DFT results

DFT-r2SCAN predicts that CsNaZn2P2 in P-3m1, No. 164 has a first-neighbor distance r(Zn–P) of 2.34 Å, a first-neighbor distance r(Na–Zn) of 3.13 Å and a first-neighbor distance r(Cs–P) of 3.73 Å.